Simulation summary

1. BeK₂O₂ (0 1 0) surface (P2₁/c), 8.6 Å thick film: HSE06 calculated band gap 3.02 eV
2. AlAuCuInTe₄ (C2): HSE06 calculated band gap 1.08 eV
3. Fe6CoNi5Pt2 (Amm2): PBEsol calculated band gap 0.00 eV
4. AlMn₃Nb₂ (101̄0) surface (P6₃/mmc), 12.5 Å thick film: HSE06 calculated band gap 0.00 eV
5. GaYZr₂, film, in (110) orientation,, ca. 8 Å thick, in the ordered crystal's own setting: HSE06 calculated band gap 0.00 eV
6. AlO₄V (Cmcm): HSE06 calculated band gap 4.83 eV
7. Hf₆In₅Sb (Cmmm): HSE06 calculated band gap 0.00 eV
8. CuGaZr (112̄0) surface (P6̄m2), 10.4 Å thick film: LDA calculated band gap 0.00 eV
9. CdCu₂Se₂SiTe₂ (P1): PBEsol calculated band gap 0.28 eV
10. GdMnSi (P4/nmm): BEEF-vdW calculated band gap 0.00 eV
11. Sc2CrC2 (C2/m), (001) surface, 22.0 Å film: HSE03 calculated band gap 0.00 eV
12. Ag₄RuY₅ (P4/mmm): BEEF-vdW calculated band gap 0.00 eV